With r2SCAN+rVV10, we obtain for polar o-ZrO₂ with 18.8% of the cations replaced by Er and 4.69% of the O sites left vacant as compensation (0 GPa, Zr₂₆Er₆O₆₁ quasirandom supercell, single configuration) (remark: not checked against measurements; the polar phase is strongly distorted; a more distorted form of the stress-free polar phase is lower) an a of 5.236 Å, a cell parameter b of 5.123 Å and a lattice constant c of 5.159 Å.

With r2SCAN, we obtain for an extra Al atom in amorphous AlN (charge +3, Fermi level at mid-gap, mean over cells' lowest sites) (remark: not checked against measurements; a learned potential made the glass) an insertion energy relative to bulk Al of 0.29 eV and a solution energy relative to an isolated Al atom of -3.30 eV.

With r2SCAN+rVV10//rev-vdW-DF2, we obtain for the surface reaction BH₂Cl_ads → BH₂_ads + Cl_ads on single-crystal Mo(110) (remark: the same calculation in rev-vdW-DF2 missed its lab check; the saddle has no imaginary mode on a rigid slab) an ETS − EIS, with the adsorbed reactant as initial state of 0.14 eV and a transition-state energy relative to the gas-phase reactant of -2.83 eV.

Calculations on an O atom (neighbours Ga at 1.83 Å (which has 5 O), Zn at 1.90 Å (4 O), Zn at 1.91 Å (4 O)) in a-InGaZnO₄ at a low density of 5.53 g/cm³ (pristine structure from quench run 7) with r2SCAN ΔSCF (remark: not checked against measurements; a learned potential made the glass) yield an O 1s core-level binding energy shift relative to the O average in the defect-free film of -0.26 eV.

With PBEsol, we obtain for oxygen in an interstitial position in β-Si₃N₄ (space group P6₃/m) (in the q = -2 charge state) an on-site force constant of O along the softest direction of 8.4 eV/Å², an on-site force constant of O along the intermediate principal axis of 18.4 eV/Å² and a maximum principal value of the onsite force-constant tensor Φii of the oxygen atom of 22.4 eV/Å².

With r2SCAN, we obtain for a Zn atom (bonded to 4 O; 2.32 Å from the defect) at interstitial H (charge -1; as a hydroxyl; nearest metals Zn at 2.3 Å, In at 2.5 Å, Zn at 2.5 Å, In at 2.6 Å and Ga at 2.7 Å) in amorphous In-Ga-Zn oxide (In:Ga:Zn = 2:1:2) (remark: not checked against measurements; a learned potential made the glass; it may ionize in a larger cell; metals trap two of the electrons, and in HSE06 such forms are almost never as stable as charge +1; includes a lasting rearrangement of the glass; without the cell's charged background, about 0.2 eV higher per unit of positive charge; with the core hole its sign may differ) a Zn 1s BE shift (initial state only) vs. mean Zn BE of the defect-free film of 0.02 eV and an initial-state contribution to the Zn 1s binding energy shift, referenced to the same atom with no defect present of 0.12 eV.

Calculations on the gas-phase abstraction Rh(Me-amd)(CO)2 + H → Rh(CH3NC(CH3)NCH2)(CO)2 + H2 (Me-amd: N,N'-dimethylacetamidinate) with ωB97M-V//ωB97X-D3(BJ) yield an Eckart κ(T) for the highest transition state at T = 100 °C of 2.5, an Eckart κ(T) for the highest transition state at T = 200 °C of 1.8, an Eckart κ(T) for the highest transition state at T = 300 °C of 1.5 and an Eckart κ(T) for the highest transition state at T = 400 °C of 1.3.

With r2SCAN, we obtain for C on N's site next to a vacancy of O in Si2N2O (space group Cmc21) (charge +1) a Bader charge of one N atom 4.1 Å from the defect center of -2.27 e, a Bader charge of one Si atom 4.2 Å from the defect center of 3.13 e and a Bader charge of one Si atom 4.8 Å from the defect center of 3.13 e.

With CCSD(T)//ωB97X-D3(BJ), we obtain for the gas-phase dissociative ionization e⁻ + SiMeBr → SiMe⁺ + Br + 2 e⁻ (remark: not checked against measurements) a thermochemical onset at 0 K of 10.82 eV.

With detailed balance with unit sticking on rev-vdW-DF2, we obtain for CH₃NH₂/IrAl(110) with mixed Al/Ir termination (remark: this method missed its lab check on binding energies) a log10 of the desorption rate constant in s⁻¹ at 200 °C of 5.8, a log10 of the desorption rate constant in s⁻¹ at 300 °C of 7.7 and a log10 of the desorption rate constant in s⁻¹ at 400 °C of 9.0.

With r2SCAN+rVV10, we obtain for a free-standing (110) film of 8 cation layers cut from polar orthorhombic (Pca21) Hf0.5Zr0.5O2 (polar axis c, Hf and Zr in alternate planes, with 3 HF taken up on each face per 37 Å² cell) (remark: the same calculation in HSE06 missed its lab check; sensitive to the arrangement of H; the k-mesh can miss a band edge) a mean bulk-based ionization potential (IP) of the top and bottom surfaces of 7.91 eV.

Calculations on the reaction Hf(MeCp)2Me(OMe) → C14H19HfO* + H* (by C-H scission; Hf(MeCp)2Me(OMe) = methoxo(methyl)bis(methylcyclopentadienyl)hafnium) at a full inhibitor layer of acetic acid (bound by AcOH → C2H3O2* + ½ H2; 7.4 per nm²) on bare W(110) surface (lateral cell area: 1.48 nm²) with optB88-vdW//r2SCAN+rVV10 (remark: not checked against measurements; from a constrained structure, not a true saddle; the inhibitors move aside, over an unknown barrier) yield an ETS − E(separated reactants) of 4.24 eV and a change in transition-state energy on inhibition, inhibited minus uninhibited, most favourable site on each surface of 6.48 eV.

With rev-vdW-DF2 on r2SCAN+rVV10 geometries, we obtain for single Cr atom on suspended single-layer 1T-PtSe₂ with one V_Se in the top face (remark: the same calculation in r2SCAN+rVV10 missed its lab check; a lower state that displaces an atom of the sheet isn't counted) a maximum binding energy over all sites, relative to the free atom (positive = bound) of 3.49 eV and a most favorable site energy, adatom on the perfect sheet as reference of -1.85 eV.

With r2SCAN on r2SCAN+rVV10 geometries, we obtain for Y_Hf at the 180° domain wall on (010) in polar orthorhombic Hf₀.₅Zr₀.₅O₂ (space group Pca2_1) (with the tetragonal pattern kept and the polar layers in register, cations ordered in planes that alternate along c, at +1% biaxial strain across the polar axis, charge -1, defect at (0, 0, 0) of the non-polar parent's cell, one defect per 53 Å² of wall, wall moving with oxygen staying in its cation tetrahedron) (remark: not checked against measurements) a total barrier to moving the same area of domain wall with no defect present of 0.203 eV.

Calculations on Si-terminated C54 TiSi2(010) with one adsorbed H atom per cell (cut with its top layer 0.72 Å above the next (Ti) layer, 163 Å² surface cell, with a the shortest axis and c the longest) with r2SCAN (remark: not checked against measurements; the bare face reconstructs in this cell) yield a k∥-conserving fraction of electron reflection of 0.67 and an electron interband reflection coefficient of 0.41.

Calculations on AlH₃(N(CH₃)₃)(ads) on Ir(111) with optB88-vdW//rev-vdW-DF2 (remark: the same calculation in rev-vdW-DF2 missed its lab check on binding energies) yield a ΔG of adsorption at 200 °C and a pressure of 10 Pa, harmonic adsorbate model of -2.92 eV, a ΔG of adsorption at 300 °C and a pressure of 10 Pa, harmonic adsorbate model of -2.66 eV and a ΔG of adsorption at 400 °C and a pressure of 10 Pa, harmonic adsorbate model of -2.40 eV.

With rev-vdW-DF2, we obtain for AbC AcB-stacked antiparallel bilayer PtS₂ (εxx = εyy = +2%, atomic planes listed from the bottom, A/B/C for anions and a/b/c for cations) (remark: not checked against measurements) a valence band edge Ev relative to the vacuum above the top surface of -5.960 eV and an E_CBM − E_vac (top side) of -5.021 eV.

Calculations on copper in an interstitial position in diamond cubic Si with HSE06 (remark: a lower state may be missing; this method missed its lab check) yield a highest stable charge state of 1 e and a lowest stable defect charge state of 0.00 e.

Calculations on the gas-phase reaction SiMe3(nPr) → SiHMe3 + propene with ωB97M-V//PBE0-D3(BJ) (remark: not checked against measurements) yield a single-step enthalpy barrier at 298 K of 357.4 kJ mol⁻¹, a Δ‡G (one step, 298 K, 1 bar) of 358 kJ mol⁻¹, a Δ‡G (one step, 500 K, 1 bar) of 358 kJ mol⁻¹ and a Δ‡G (one step, 700 K, 1 bar) of 358 kJ mol⁻¹.

Calculations on silver on the indium site in monoclinic indium aluminum nitride InAl₇N₈ (space group Cm) (ordered alloy) with r2SCAN with HSE06 band edges yield a highest stable charge state of 1 e and a lowest stable defect charge state of -2 e.

Calculations on [Ga(C₆H₅N₃)(OH)(H₂O)₄]²⁺(aq) (octahedral, singlet, ligand bound by 1 ring N, protonated at ring N; ligand, in any protonation state: benzotriazole) with B3LYP-D4/C-PCM with no outer waters yield a bond length r(O-H) at the H bearing the most positive charge of 0.973 Å, a zero point energy EZP of 584.5 kJ mol⁻¹ and a coordination number of the Ga center of 6.

With LAK on r2SCAN geometries, we obtain for an O atom (neighbours In at 2.07 Å (which has 3 O), Zn at 2.09 Å (4 O), In at 2.12 Å (5 O), In at 2.23 Å (6 O); 3.03 Å from the defect) at an O vacancy (charge +1; the missing O was bonded to 2 In and 1 Zn; nearest metals In at 1.5 Å, In at 2.5 Å, Zn at 2.7 Å, Ga at 3.2 Å and In at 3.5 Å) in a-InGaZnO (In:Ga:Zn = 3:1:1) (remark: a learned potential made the glass; this form is never the stable one in HSE06) a s-projected atomic spin population (PAW sphere) of 0.006 electrons and an α minus β p-electron population in the atom's PAW sphere of 0.075 electrons.

Calculations on iron on the titanium site in anatase TiO₂ (charge +2, spin 2, about Cs symmetry, nucleus: Ti with 6 O at 1.89 to 2.03 Å, 3.02 Å from the atom with the most spin) with DD-PBE0 on HSE06 geometries (remark: not checked against measurements; a lower, rearranged state exists; the sign means little, as η is near 1) yield a quadrupole coupling constant eQV_zz/h for titanium-47 of -8.11 MHz.

With r2SCAN+rVV10, we obtain for the etch step (*O)3Si(CH3) + HF(g) + HF(g) → (*O)3SiF + CH4(g) + HF(g) (HF replacing CH3, with a second HF as the proton's relay) on a-SiO₂ with 4.1 Si-CH₃ groups/nm² (Si site with initial Si-O bond lengths of 1.61, 1.64 and 1.66 Å and Si-C of 1.84 Å, cleavage of the 1.84 Å bond, 1.45 nm² surface cell) (remark: one patch of a glass that a learned potential made; one site of one small amorphous model) a ZPE(TS) − ZPE(adsorbed reactant) of -0.07 eV, a zero-point correction to the barrier measured from the separated reactants of 0.07 eV and a zero-point correction ΔE_ZPE to the adsorption energy of the co-adsorbed reactant pair of 0.14 eV.